ScNiCu (Cmcm) | r2SCAN+rVV10 | formation energy -0.4 eV per atom
orthorhombic ZnPtSc (No. 63) | r²SCAN | density of states within about 0.4 eV of the Fermi level 0.458 states/eV per atom
monoclinic Ca₅Sr₂Ba₅ (No. 12), neutral point defect Ca_Ba (next to 2 Ba, 8 Ca and 4 Sr), supercell size: 36 atoms, reference: pure elements | r²SCAN | formation energy 0.1 eV
orthorhombic GeSi₁₁ (No. 21), point defect Bi_Ge, 1/4 substitution | r²SCAN | lattice constant a 5.483 Å | lattice constant b 16.47 Å | lattice constant c 5.474 Å | mean distance from the doped site to its 4 nearest neighbours 2.644 Å | change in volume per atom 1.184 %
Ru2CuZn9 (P4/mmm), neutral Ru vacancy, 48-atom cell, from the pure elements | MACE-MPA-0 (machine-learned potential) | formation energy 0.6 eV
Hf3Ti3Ge2Si (P-62m), (10-10) surface, 6.0 Å film | optB88-vdW | density of states within about 0.2 eV of the Fermi level 1.386 states/eV per atom
trigonal AlZn₂Pd₆La₃ (10-10) (No. 164), 4.9 Å thick film | PET-OMAD-S (machine-learned potential) | surface energy 1.0 J/m²
tetragonal NiCo₂Fe₂ (No. 107) | HSEsol | density of states within about 0.2 eV of the Fermi level 0.401 states/eV per atom | spin polarisation near the Fermi level -51.69 % | largest spin moment on one atom 3.058 μB
Sr3Al3SiGeNbO14 (P3) | SevenNet-0 (machine-learned potential) | volume 13 Å³ per atom
orthorhombic Al₇SiP₆As₂ (No. 44), two solute atoms far from each other | LAK (remark: doubtful: it includes the strain energy of another functional's geometry) | interaction energy of the pair (negative for attraction) 0.007 eV
GaAl4N2P3 (I-4m2) | r²SCAN | lattice constant a 3.579 Å | lattice constant c 24.60 Å
rhombohedral Fe₃VZr₂ (No. 166), point defect Sc_Zr, 1/8 substitution | r²SCAN (remark: doubtful) | density of states within about 0.4 eV of the Fermi level 0.753 states/eV per atom | spin polarisation near the Fermi level 19.90 % | net spin moment of the cell 15.11 μB | largest spin moment on one atom 2.454 μB